Simulation summary

When Li53N18H (P3m1, No. 156) is calculated with DFT-HSE06, the net moment is 0.0 μB per atom.
When La2GeTe (R-3m) is calculated with DFT-r2SCAN, the net moment is 0.0 μB per atom.
When AlSF (P4_2/mmc, No. 131) is calculated with DFT-r2SCAN, the net moment is 0.0 μB per atom.
When Bi2OS2 (P4/nmm) is calculated with r2SCAN+rVV10, the net moment is 0.0 μB per atom.
When ordered Hf0.75Zr0.25O2 (P-42m, No. 111) is calculated with DFT-r2SCAN, the net moment is 0.0 μB per atom.
We ran DFT-r2SCAN on Pd11AgSn2Te4 (P4mm, No. 99) and found that its net moment is 0.0 μB per atom.
We ran DFT-r2SCAN on KSc5S6 (P-3m1, No. 164) and found that its net moment is 0.0 μB per atom.
When K3Gd3O5NH (Cmc2_1, No. 36) is calculated with DFT-r2SCAN (remark: the magnetic order is undecided), the net moment is 0.0 μB per atom.
When ZnPd3O6 (Cmmm, No. 65) is calculated with DFT-r2SCAN, the net moment is 0.0 μB per atom.
When Ba2Cu2ThS5 (C2/m, No. 12) is calculated with DFT-r2SCAN, the net moment is 0.0 μB per atom.
When ZnSc3GaAl2O10 (P2_1/c, No. 14) is calculated with DFT-r2SCAN, the net moment is 0.0 μB per atom.
When Sr39CaLaCu15O64 (P1, No. 1) is calculated with r2SCAN+U, the net moment is 0.0 μB per atom.
We ran r2SCAN+rVV10 on Mo2SbAs3Te4 (P3m1, No. 156) and found that its net moment is 0.0 μB per atom.
We ran r2SCAN+rVV10 on LiAl2Te4 (P-3m1) and found that its net moment is 0.0 μB per atom.
When Rh2TaVO8 (Imm2, No. 44) is calculated with r2SCAN+rVV10, the net moment is 0.0 μB per atom.
We ran revTPSS on BiCuS (Pnma, No. 62) and found that its net moment is 0.0 μB per atom.
We ran DFT-r2SCAN on KNa2LaPd6B2 (R3m, No. 160) and found that its net moment is 0.0 μB per atom.
When YZr2O5Cl (P-3m1, No. 164) is calculated with r2SCAN+rVV10, the net moment is 0.0 μB per atom.
When Ca2Hg5In (Amm2) is calculated with r2SCAN+rVV10, the net moment is 0.0 μB per atom.
When CoNiBeSi (P21) is calculated with DFT-r2SCAN (remark: the magnetic order is undecided), the net moment is 0.2 μB per atom.
When GeNb3N4 (P-3m1, No. 164) is calculated with DFT-r2SCAN, the net moment is 0.0 μB per atom.
We ran DFT-HSE06 on HfZr2O6 (P4_2/mnm, No. 136) and found that its net moment is 0.0 μB per atom.
We ran r2SCAN+U on ZnNi3O7 (R-3, No. 148) and found that its net moment is 0.0 μB per atom.
When Ta2CS (P3m1, No. 156) is calculated with DFT-r2SCAN, the net moment is 0.0 μB per atom.